{"formula": "Li6Zn2In4Ga8Se12S5", "sg": "No. 156", "case": "start: r²SCAN", "xc": "G₀W₀@r2SCAN", "G0W0-corrected r2SCAN minimum direct band gap [eV]": 1.85, "offset of the smallest direct gap above the band gap in G0W0 starting from r2SCAN [eV]": 0.00}
{"formula": "TlPF6", "sg": "R-3", "case": "start: r²SCAN", "xc": "G₀W₀@r2SCAN", "G0W0-corrected r2SCAN minimum direct band gap [eV]": 10.10, "offset of the smallest direct gap above the band gap in G0W0 starting from r2SCAN [eV]": 0.05}